Simulation summary

| Crystal | Space group | Method | Mean atomic volume [Å3/atom] |
|---|---|---|---|
| SmAl3(BO3)4 | R32 | r2SCAN | 9 |